Within transition-state theory on rev-vdW-DF2//r2SCAN+rVV10, the reaction H* + H* → H2(g) (recombinative desorption; both atoms leave one Ge atom) with both atoms from the first of two neighbouring top atoms that aren't dimerised (GeH-H and SnH-H) on Ge(001)-(2×1):H (2.56 nm² supercell) (remark: r2SCAN+rVV10 missed its lab check on barriers) is found to have a log10 of k in 1/s for the activated step at a temperature of 300 °C of 1.2, a log10 of k in 1/s for the activated step at a temperature of 400 °C of 3.1 and a log10 of k in 1/s for the activated step at a temperature of 500 °C of 4.5. the intermediate in the aqueous cleavage of the Si-O bond of Si(OSiH3)3-OH (a cluster model of SiO2) by OH⁻ (3 further explicit waters, etchant at 1 mol/L, associative path; at this point: adduct) was studied in ωB97M-V/SMD//B3LYP-D4, where its Wiberg bond index of the Si–O bond to the leaving group equals 0.66, its IAO net charge q(Si) of the central atom equals 1.84 e and its IAO charge on the leaving O equals -0.88 e. Within RPBE on rescaled r2SCAN geometries, tungsten monocarbide (WC) in P6̄m2, hexagonal (remark: not checked against measurements) is found to have a bulk ballistic conductance per unit area along [11̄00] at 300 K of 0.275 ×10¹⁵ S/m². Ru in an interstitial position in gallium monophosphide (GaP) was studied in HSE (remark: a lower state may be missing; this method missed its lab check on levels), where its emission bandwidth at 300 K for electron capture by a center of charge +1 equals 0.25 eV. The reaction OH(surface) + HF(g) → F(surface) + H2O(g) on α-cristobalite SiO₂(101) with 4.9 single silanols per nm², in which 4.9 OH per nm² have been replaced by F (1.63 nm² supercell) was studied in RPBE//r2SCAN+rVV10 (remark: not checked against measurements), where its cumulative average reaction energy up to this coverage, starting from zero equals -0.40 eV and its mean energy of reaction for raising the coverage from 3.7 per nm² to this value equals -0.36 eV. Within RPBE//rev-vdW-DF2, the reaction Ru(C6H6)(tmm)* → Ru(CH2C(CH)CH2)(C6H6)* + H* on Ru(0001) (tmm: trimethylenemethane) is found to have an E_TS relative to the gas-phase reactant of 0.59 eV. one Rh atom on suspended single-layer 1H-WS₂ with a vacancy cluster of one W plus three nearest-neighbour S atoms, cut from the top face was studied in rev-vdW-DF2 on r2SCAN+rVV10 geometries (remark: not checked against measurements; leaving the opening costs more), where its penetration barrier from above, relative to the landing site equals 1.02 eV and its energy barrier for penetration through the sheet from below, measured from the landing site equals 1.02 eV. Li interstitial migration in cuprite (red copper oxide) (path: the lowest for long-range travel, charge +1) was studied in r²SCAN (remark: not checked against measurements), where its migration energy barrier equals 0.08 eV, its pressure derivative of the migration barrier, dE_m/dP equals 3.9 Å3, its dE_m/dε for in-plane biaxial strain, (001) plane (ε > 0 in tension, min. over orientations) equals -21 meV/%, its strain derivative of the migration barrier for biaxial strain in the (001) plane (tensile positive), maximum over orientations equals 10 meV/%, its smallest signed change in migration barrier per unit tensile strain over all orientations, uniaxial stress along [110] equals -29 meV/% and its (∂E_m/∂ε)_max over orientations, uniaxial stress along [110], tension positive equals 20 meV/%. Within DD-PBE0, O-vacancy defect in a-In-Ga-Zn-O of metal composition In:Ga:Zn = 1:3:2 (atomic) (mean over sites, E_F = E_CBM, vs. ½O₂) (remark: a learned potential made the glass; not checked against measurements) is found to have a charged-state formation energy (q = +2) of 5.25 eV and a charged-state formation energy (q = 0) of 3.73 eV. An O atom (bonded to 3 In and 1 Zn; 2.97 Å from the defect) at an O vacancy (charge +2; the missing O was bonded to 3 In and 2 Zn; nearest metals Zn at 2.2 Å, In at 2.4 Å, In at 2.4 Å, Zn at 2.4 Å and In at 2.6 Å) in amorphous In-Zn-O with In:Zn = 1:2 was studied in LAK on r2SCAN geometries (remark: such values missed their lab check; a learned potential made the glass), where its ¹⁷O NMR quadrupolar coupling parameter C_Q equals 1.45 MHz. cyclo[BBB]* ring opening to BBB* over Rh(111) was studied in harmonic transition-state theory on r2SCAN+rVV10//rev-vdW-DF2 (remark: the same calculation in rev-vdW-DF2 missed its lab check on barriers; the saddle has no imaginary mode on a rigid slab; the slab's lower magnetic state isn't used), where its log10(k_1/s⁻¹), forward step, T = 200 °C equals 12.8, its log10(k_1/s⁻¹), forward step, T = 300 °C equals 12.8, its log10(k_1/s⁻¹), forward step, T = 400 °C equals 12.8 and its log10 of the reverse rate constant in s⁻¹ at 300 °C equals 4.3. Within rev-vdW-DF2, the elementary step AlBrI₂* → AlBrI* + I* on the Al-terminated (110) surface of γ-TiAl (remark: this method puts whole depositions too far uphill) is found to have a reaction energy relative to isolated adsorbed species, without coadsorbate interactions of -0.03 eV. the gas-phase reaction Hf(nPr)4 → Hf(nPr)3 + nPr was studied in a collision-limit estimate on r2SCAN-D4//PBE0-D3(BJ) (remark: not checked against measurements), where its log10 of an upper bound on the high-pressure rate constant in s⁻¹ at 200 °C equals -12.1, its log10 of an upper bound on the high-pressure rate constant in s⁻¹ at 300 °C equals -6.4 and its log10 of an upper bound on the high-pressure rate constant in s⁻¹ at 400 °C equals -2.4. the Σ29 (520)[001] symmetric tilt grain boundary in bcc W was studied in PBEsol + spin-orbit coupling + Landauer transport (remark: the same calculation in r2SCAN missed its lab check), where its AR equals 1.55 fΩ m², its 1 − T̄ (T̄ = mean electron transmission probability) equals 55.3 % and its area-normalised Landauer conductance, G/A equals 0.3581 ×10¹⁵ S/m². a 4-atom platinum nucleus on the clean monoclinic HfO₂(1̄11) surface (putative global minimum, unreacted with the surface) was studied in r2SCAN+rVV10 (remark: this method missed its lab check; rests on an intact structure that is metastable against reacting with the surface), where its energy gain per atom on clustering of isolated adatoms (positive if clustering is favourable) equals 1.32 eV and its energy cost of splitting off one atom as an isolated adatom equals 1.89 eV. A surface Si atom (bonded to 3 Si, and to F of the adsorbate; 3.2 Å below the adsorbate-free surface's top heavy atom) beside reacted NF3 (split into N (on Si) and 3 × F (on Si)) on Si(100)-(2×1), with one Cl on each dimer atom (coverage 0.85 per nm²) was studied in HSE06 ΔSCF on r2SCAN+rVV10 geometries (remark: other products may be lower), where its Si 2p3/2 BE (vs. E_vac of the adsorbate-free surface, one-point calibration to experiment) equals 106.26 eV and its silicon 2p3/2 core-electron binding energy shift (ΔCEBE) from the same level in the substrate equals 1.19 eV.